With r2SCAN, we obtain for Sr2HfTiO6 (space group I4/m) (remark: doubtful: the cell and its end members may not have kept one structure) an E_mix (ref. SrHfO3 and SrTiO3, both I4/mcm) of 8.334 meV atom⁻¹.